DFT results

crystal  system  functional  remark  log10 of the binding constant at 25 °C
ligand substitution in aqueous medium according to [Cu(H2O)4]⁺ + CHN4⁻ → [Cu(CHN4)(H2O)2] + 2 H2O  ligand, in any protonation state: tetrazolate  PBE0-D3(BJ)/SMD//B3LYP-D4 with 12 explicit outer waters  the same calculation in ωB97M-V/SMD missed its lab check; the method's mean absolute error on like measurements is 2.2 log units  5.5
formation of [Ni(NH2OH)2(H2O)4]²⁺ from [Ni(NH2OH)(H2O)5]²⁺ and NH2OH in aqueous solution with release of H2O  ligand, in any protonation state: hydroxylamine  r2SCAN-D4/SMD//B3LYP-D4 with 12 explicit outer waters  the same calculation in ωB97M-V/SMD missed its lab check; the method's mean absolute error on like measurements is 1.9 log units  2.6
solution-phase step [Zn(NH3)4]²⁺ + NH3 → [Zn(NH3)5]²⁺ (solvent: water)  -  r2SCAN-D4/SMD//B3LYP-D4 with no outer waters  the same calculation in ωB97M-V/SMD missed its lab check; the method's mean absolute error on like measurements is 8.8 log units  -0.7
the aqueous equilibrium [Zn(C3H2O4)(H2O)4] + C3H2O4²⁻ ⇌ [Zn(C3H2O4)2(H2O)]²⁻ + 3 H2O  ligand, in any protonation state: malonate  PBE0-D3(BJ)/SMD//B3LYP-D4 with 12 explicit outer waters  the same calculation in ωB97M-V/SMD missed its lab check; the method's mean absolute error on like measurements is 2.2 log units  3.6